1. BaGeF₆ (R-3m): HSE06 hybrid DFT calculated band gap 8.5 eV
2. Ta₂Os₄ZnSn (P4/mmm): HSE06 hybrid DFT energy of formation -0.3 eV/atom
3. Sc2OSe2 (C2/m), temperature: 300, carriers: electrons, doping: 19: strained cells' stresses (r²SCAN+rVV10) longitudinal modulus, as AMSET was given it 147 GPa
4. CaC₅ (Cmmm): r2SCAN meta-GGA energy of formation 0.0 eV/atom
5. SbAsO3 (P21/c): Meep, on r²SCAN+rVV10 with the gap of HSE06 wire-grid extinction ratio at 193 nm 48.1 dB, wire-grid transmittance at 193 nm 27 %
6. Zn₂HfTiN₄ (0 1 0) surface (Cc): DFT (PBEsol) surface energy 1.5 J/m2
7. YScO₂(O₂) (Cm), (0 1 0) face: r²SCAN+rVV10 surface energy 1.6 J/m2
8. LaTaO₄ (C2/c): r2SCAN meta-GGA shear modulus 59 GPa, Young's modulus 154 GPa
9. Y₃Se₄ (Pm-3m): r²SCAN+rVV10 energy of formation -2.1 eV/atom
10. Ba₃GeO₄ (Pmn2₁): HSE06 hybrid DFT volume 21 Å³/atom
11. Na₂Hg₇ (R-3m), no spin: r2SCAN meta-GGA bulk modulus 27 GPa
12. ScRh₃O₆ (R3), temperature: 300, grain: 20: r2SCAN meta-GGA lattice thermal conductivity along c at 300 K by the Boltzmann equation in r2SCAN 30.01 W/(m K)
13. CuHgCdZnAlTe₅ (P1): HSE06 hybrid DFT calculated least direct gap 1.53 eV
14. Cs₆SBr (C2/m): optB86b-vdW calculated band gap 0.0 eV
15. ZnGa₂GeP₄ (I-42m): evGW0 calculated band gap 2.2 eV
16. HgBe3Te4 (C2): HSEsol electronic permittivity 7.81, lowest optical vibration at Γ 43 cm⁻¹, highest vibration at Γ, with the longitudinal shift 507 cm⁻¹
17. MgNiO₂ (I4₁/amd): r²SCAN+U shear modulus 122 GPa, Young's modulus 302 GPa
18. Pb4Hf3TiO12 (Pc): MPB, on r²SCAN with the gap of HSE06 least pitch of two waveguides at 532 nm 659 nm
19. chalcopyrite CdSiAs₂: HSEsol volume 23 Å³/atom
20. FeCo₄Si (P3m1): r2SCAN meta-GGA volume 11 Å³/atom
21. V₆PtBe (Pm-3): r2SCAN meta-GGA volume 13 Å³/atom
22. DyNiCuSi₂ (I-4m2): r2SCAN meta-GGA density 7.52 g/cm³, energy above competing phases 5 meV/atom, states at Fermi level 0.36 per eV per atom
23. Ag₂HgZn₂ (I4mm): r²SCAN+rVV10, from the Fermi surface mean plasma frequency 8.29 eV
24. Fe8Co7Ni (P4/mmm): r2SCAN meta-GGA bulk modulus 198 GPa
25. ZnSiAs₂ (R3m): r²SCAN+rVV10 shear modulus 36 GPa, Young's modulus 92 GPa
26. CsCdAuTe₂ (Cccm): r²SCANh energy of formation -0.8 eV/atom
27. Zn₂BeSe₃ (Cmc2₁): DD-RSH-CAM with spin-orbit coupling calculated excess of the least direct gap over the band gap by DD-RSH-CAM 0.00 eV
28. Li₇B₈C₈ (P-3m1): r2SCAN meta-GGA density 2.11 g/cm³, energy above competing phases 42 meV/atom, cohesive energy 5.66 eV/atom, states at Fermi level 0.22 per eV per atom
29. ordered MgSe₀.₅S₀.₅ (P-4m2), temperature: 300, mass of: Mg, mass: 45.0: Boltzmann equation in PET-MAD, on a structure that the potential relaxed and DFT didn't, with Mg's mass set to 45 mean lattice thermal conductivity at 300 K by the Boltzmann equation in a learned potential, with one element's mass changed 17.39 W/(m K), lattice thermal conductivity in its best direction at 300 K by the Boltzmann equation in a learned potential, with one element's mass changed 18.50 W/(m K), lattice thermal conductivity in its worst direction at 300 K by the Boltzmann equation in a learned potential, with one element's mass changed 15.16 W/(m K), ratio of the best direction's lattice thermal conductivity to the worst's at 300 K by the Boltzmann equation in a learned potential, with one element's mass changed 1.22, mean lattice thermal conductivity with one isotope of each element at 300 K by the Boltzmann equation in a learned potential, with one element's mass changed 18.55 W/(m K), mean width of the phonons, as a share of their frequency, at 300 K by the Boltzmann equation in a learned potential, with one element's mass changed 0.76 %
30. HfB (R-3m), spin-orbit: if heavy: the Boltzmann equation for a metal (on r²SCAN's electron-phonon coupling, with PBEsol's spin-orbit correction) phonon-limited resistivity at 300 K 18.04 μΩ cm, phonon-limited resistivity at 300 K along the best direction in r2SCAN, with any correction for spin-orbit coupling 14.04 μΩ cm, ratio of the highest to the lowest resistivity by direction in r2SCAN, with any correction for spin-orbit coupling 2.99, mean free path of electrons at 300 K in r2SCAN, with any correction for spin-orbit coupling 9.5 nm, Drude lifetime of the electrons at 300 K in r2SCAN, with any correction for spin-orbit coupling 16.8 fs, resistivity at 300 K of a square wire 8 nm wide in r2SCAN, with any correction for spin-orbit coupling 26.6 μΩ cm
31. MoSe₂ (P31m): r²SCAN+rVV10 volume 21 Å³/atom
32. PtBeSi (Pnma): r2SCAN meta-GGA density 9.86 g/cm³, energy above competing phases 151 meV/atom, cohesive energy 5.14 eV/atom, states at Fermi level 0.22 per eV per atom